Computed values

- ZnCd₂Sb₂P₄ (P-42m): PBE (remark: doubtful: the cell and its end members may not have kept one structure) energy of mixing from Zn3Sb2P4 and Cd3Sb2P4 in the P-43m structure -7.493 meV/atom